{"compound": "zinc-blende GaP", "space_group": "F-43m", "system": "(Si_Ga–V_Ga) defect complex, charge -1, spin 1/2, about C1 symmetry, nucleus: P with 3 Ga at 2.31 to 2.33 Å, 3.63 Å from the atom with the most spin", "method": "hybrid DFT (HSE06)", "remark": "rough, as it's sensitive to the k-mesh; the isotropic part lacks core polarization", "A_iso(³¹P) [MHz]": 39.8, "b(³¹P) (A∥ = a + 2b) [MHz]": 6.16}
{"compound": "zinc-blende InP", "system": "Ga_P center, charge -1, spin 1/2, about C1 symmetry, nucleus: P with 4 In at 2.55 to 2.62 Å, 4.09 Å from the atom with the most spin", "method": "PBEsol on HSE06 geometries", "remark": "the isotropic part lacks core polarization; in a test radical the isotropic part was over 25% off the all-electron value", "A_iso(³¹P) [MHz]": 70.0, "b(³¹P) (A∥ = a + 2b) [MHz]": 18.7}
{"compound": "ZrSiO4", "space_group": "I41/amd", "system": "P on Si's site next to P on Si's site, charge +1, spin 1/2, about Cs symmetry, nucleus: P with 4 O at 1.53 to 1.55 Å, part of the defect, 3.02 Å from the atom with the most spin", "method": "hybrid DFT (HSE06)", "remark": "this charge is never the stable one; the isotropic part lacks core polarization", "A_iso(³¹P) [MHz]": 0.46, "b(³¹P) (A∥ = a + 2b) [MHz]": 0.84}
{"compound": "wurtzite GaN", "system": "(Fe_Ga–P_N) defect complex, charge 0, spin 5/2, about C3v symmetry, nucleus: P with 3 Ga at 2.22 Å and 1 Fe at 2.25 Å, part of the defect, 2.25 Å from the atom with the most spin", "method": "PBEsol on HSE06 geometries", "remark": "the isotropic part lacks core polarization; in a test radical the isotropic part was over 25% off the all-electron value", "A_iso(³¹P) [MHz]": 62.2, "b(³¹P) (A∥ = a + 2b) [MHz]": 9.31}
{"compound": "HfO4Si", "space_group": "I41/amd", "system": "(Al_Si–P_Si) defect complex, charge +1, spin 1/2, about Cs symmetry, nucleus: P with 4 O at 1.54 Å, part of the defect, 5.23 Å from the atom with the most spin", "method": "PBEsol on HSE06 geometries", "remark": "the isotropic part lacks core polarization; in a test radical the isotropic part was over 25% off the all-electron value", "A_iso(³¹P) [MHz]": -0.69, "b(³¹P) (A∥ = a + 2b) [MHz]": 0.16}
{"compound": "alpha-quartz SiO2", "space_group": "P3221", "system": "P on Si's site next to Sn on Si's site, charge 0, spin 1/2, about C1 symmetry, nucleus: P with 4 O at 1.49 to 1.55 Å, part of the defect, 3.19 Å from the atom with the most spin", "method": "PBEsol on HSE06 geometries", "remark": "the isotropic part lacks core polarization; in a test radical the isotropic part was over 25% off the all-electron value", "A_iso(³¹P) [MHz]": 8.76, "b(³¹P) (A∥ = a + 2b) [MHz]": 3.51}